Relaxed structures from a DFT study of the reaction Ni(CH2CHCH2)(Cp)* → Ni(CH2CCH2)(Cp)* + H* on Si-terminated NiSi2(111) precovered with 5.2 CH2CHCH2 per nm²

They can include metastable forms and reference structures, such as a clean host or a free molecule. Learned potentials proposed many of the starting structures, and made any amorphous part.

A slab (C18H30Ni36Si72), relaxed in rev-vdW-DF2 with the first 54 atoms held:
156
Lattice="11.5344 0 0 -5.7672 9.9891 0 0 0 32.5" pbc="T T F"
Si 0 2.22 6
Si 3.845 2.22 6
Si 7.69 2.22 6
Si -1.922 5.55 6
Si 1.922 5.55 6
Si 5.767 5.55 6
Si -3.845 8.879 6
Si 0 8.879 6
Si 3.845 8.879 6
Ni 1.922 1.11 6.785
Ni 5.767 1.11 6.785
Ni 9.612 1.11 6.785
Ni 0 4.44 6.785
Ni 3.845 4.44 6.785
Ni 7.69 4.44 6.785
Ni -1.922 7.769 6.785
Ni 1.922 7.769 6.785
Ni 5.767 7.769 6.785
Si 0 0 7.57
Si 3.845 0 7.57
Si 7.69 0 7.57
Si -1.922 3.33 7.57
Si 1.922 3.33 7.57
Si 5.767 3.33 7.57
Si -3.845 6.659 7.57
Si 0 6.659 7.57
Si 3.845 6.659 7.57
Si 1.922 1.11 9.139
Si 5.767 1.11 9.139
Si 9.612 1.11 9.139
Si 0 4.44 9.139
Si 3.845 4.44 9.139
Si 7.69 4.44 9.139
Si -1.922 7.769 9.139
Si 1.922 7.769 9.139
Si 5.767 7.769 9.139
Ni 0 0 9.924
Ni 3.845 0 9.924
Ni 7.69 0 9.924
Ni -1.922 3.33 9.924
Ni 1.922 3.33 9.924
Ni 5.767 3.33 9.924
Ni -3.845 6.659 9.924
Ni 0 6.659 9.924
Ni 3.845 6.659 9.924
Si 0 2.22 10.709
Si 3.845 2.22 10.709
Si 7.69 2.22 10.709
Si -1.922 5.55 10.709
Si 1.922 5.55 10.709
Si 5.767 5.55 10.709
Si -3.845 8.879 10.709
Si 0 8.879 10.709
Si 3.845 8.879 10.709
Si -1.91 3.323 12.291
Si 1.947 3.306 12.297
Si 5.772 3.326 12.292
Si -3.809 6.645 12.302
Si 0.035 6.636 12.293
Si 3.874 6.626 12.291
Si -5.729 9.965 12.287
Si -1.885 9.979 12.297
Si 1.935 9.971 12.278
Ni 0.011 2.197 13.019
Ni 7.685 2.209 13.023
Ni -1.885 5.532 13.05
Ni 1.958 5.517 13.034
Ni 3.869 8.85 13.007
Ni -3.802 8.867 13.041
Ni 0.041 8.855 13.04
Ni 3.865 2.211 13.051
Ni 5.798 5.54 13.056
Si 9.614 1.087 13.738
Si 5.764 1.09 13.822
Si 7.723 4.418 13.817
Si 1.956 7.716 13.83
Si -1.878 7.752 13.81
Si 5.799 7.761 13.812
Si 1.952 1.104 13.852
Si 0.042 4.419 13.858
Si 3.881 4.415 13.901
Si -0.007 2.166 15.401
Si 7.672 2.184 15.447
Si 3.897 8.864 15.404
Si 1.996 5.443 15.505
Si -1.844 5.503 15.534
Si 5.845 5.558 15.513
Si 0.081 8.801 15.489
Si -3.744 8.883 15.508
Si 3.845 2.229 15.587
Ni 9.591 1.072 15.967
Ni 5.777 1.033 16.057
Ni 1.899 1.103 16.12
Ni 0.055 4.344 16.128
Ni 7.755 4.401 16.064
Ni -1.844 7.726 16.052
Ni 2.029 7.687 16.085
Ni 5.854 7.811 16.064
Ni 3.947 4.463 16.191
Si 11.513 0.003 16.905
Si 9.639 3.243 16.897
Si -3.784 6.662 16.908
Si 3.999 6.749 16.933
Si 1.962 9.919 16.874
Si 3.845 0.011 16.958
Si 5.875 3.261 16.986
Si 0.087 6.571 16.973
Si 1.166 2.795 17.628
H 2.068 5.366 17.823
C 3.019 4.843 18.028
C 3.908 5.91 18.65
C -0.303 0.527 18.729
H 6.902 1.904 18.683
C -1.535 2.806 18.728
C 2.605 3.543 18.669
C 6.12 2.67 18.843
H 3.416 2.812 18.751
H 7.001 5.478 18.826
C 7.62 6.391 18.813
C -0.19 2.06 18.861
C -0.022 6.911 18.9
H -2.449 8.727 18.911
C -1.895 9.682 18.87
H 4.894 5.541 18.96
H 0.542 7.858 18.983
H 10.255 0.146 19.083
H 5.199 2.123 19.089
H -1.082 7.137 19.083
H -0.846 9.465 19.127
H 9.167 2.215 19.15
H -2.926 6.089 19.198
H 0.478 0.03 19.324
H -1.48 3.76 19.276
H 5.973 7.733 19.35
H 3.46 6.497 19.473
H 2.241 0.915 19.706
H 2.212 3.7 19.697
C 6.962 7.4 19.684
C 3.272 0.596 19.885
H 0.213 2.29 19.867
H 1.541 5.744 19.921
C 0.468 5.941 19.909
C 6.515 3.555 19.971
H 7.578 3.811 20.027
C -0.298 5.338 20.828
C -4.082 7.869 20.837
H 4.632 3.775 20.932
C 5.699 4.008 20.933
H -1.374 5.522 20.893
C 3.875 0.979 21.016
H 4.902 0.684 21.248
H -3.098 7.571 21.211
H -4.641 8.581 21.446
H 0.127 4.652 21.562
H 3.365 1.606 21.749
H 6.073 4.637 21.742
